GaCoZr(11-20) slab in P-62m, Ga-terminated, with 2 Zr beneath by r2SCAN => work function 3.9 eV
Ni<sub>31</sub>Si<sub>12</sub>(10-11) slab in P321, terminated by a half layer of Ni, with Ni beneath by r2SCAN => work function 4.7 eV
GaCoMn<sub>2</sub>(011) slab in Imm2, terminated by a half layer of Mn, with Mn and Co beneath by r2SCAN => work function 3.8 eV
DyRhIn₅ in P4/mmm, (0 0 1) surface, terminated by 2 In, with Rh beneath by r2SCAN => work function 4.1 eV
LaSbTe(101) slab in P4/nmm, Te-terminated, with Sb beneath by r2SCAN+rVV10 => work function 5.0 eV
niggliite (SnPt), (10-11) surface plane, Pt-terminated, with Sn beneath by r2SCAN => work function 4.8 eV
FePrGe<sub>3</sub>(001) slab in I4mm, terminated by 2 Ge, with Fe beneath by r2SCAN => work function 4.2 eV
Mo2As3 in C2/m, (20-1) surface, ending in As over As and Mo by r2SCAN => work function 5.3 eV
Zn<sub>5</sub>RuSc<sub>6</sub>(001) slab in Cmmm, terminated by 3 Sc, with RuZn<sub>2</sub> beneath by r2SCAN => work function 3.2 eV
SnIrHf(0001) slab in P-62m, Ir<sub>2</sub>Sn<sub>3</sub>-terminated, with Hf<sub>3</sub>Ir beneath by r2SCAN => work function 4.6 eV
Nb<sub>2</sub>Te<sub>3</sub>(40-1) slab in C2/m, Te-terminated, with Te, Nb, Te and Nb beneath by r2SCAN+rVV10 => work function 5.0 eV
Ga<sub>4</sub>Pr<sub>9</sub>(110) slab in I4/m, terminated by a half layer of Ga, with Pr and Pr beneath by r2SCAN => work function 2.9 eV
PdBi<sub>3</sub>O<sub>7</sub>(111) slab in C222<sub>1</sub>, O-terminated, with O and Bi beneath by r2SCAN => work function 5.8 eV
RuTmB<sub>2</sub>(001) slab in Pnma, Ru-terminated, with Tm beneath by r2SCAN => work function 3.2 eV
InCu<sub>4</sub>Y(110) slab in F-43m, terminated by 2 Cu, with YCu<sub>2</sub>In beneath by r2SCAN => work function 4.3 eV
FeB(001) slab in Cmcm, FeB-terminated, with FeB beneath by r2SCAN => work function 4.8 eV [lab value: FeB (Pnma): work function 3.6 eV]
V<sub>5</sub>Si<sub>3</sub>(101) slab in I4/mcm, V-terminated, with Si beneath by r2SCAN => work function 4.3 eV
Ru<sub>2</sub>YSi<sub>2</sub>(101) slab in I4/mmm, Si-terminated, with Ru beneath by r2SCAN => work function 4.8 eV
SnRu<sub>2</sub>Sc<sub>3</sub>(100) slab in P4/mmm, terminated by a half layer of Sc, with Ru<sub>2</sub>Sn beneath by r2SCAN => work function 3.3 eV
ordered CoGa<sub>0.25</sub>Al<sub>0.75</sub>(011) slab in Pmmm, CoAl-terminated, with CoAl and CoAl beneath by r2SCAN => work function 4.2 eV
In<sub>5</sub>Rh<sub>2</sub>Ba(100) slab in Immm, In5Rh2Ba-terminated, with In5Rh2Ba beneath by r2SCAN => work function 3.8 eV
TiW7 in P4/mmm, (100) surface, ending in TiW3 over 4 W by r2SCAN => work function 4.8 eV
ZnPdDy(10-10) slab in P-62m, Zn-terminated, with Pd beneath by r2SCAN => work function 4.0 eV
Fe<sub>9</sub>Ca<sub>2</sub>O<sub>13</sub>(001) slab in C2/m, CaO-terminated, with O beneath by r2SCAN => work function 2.2 eV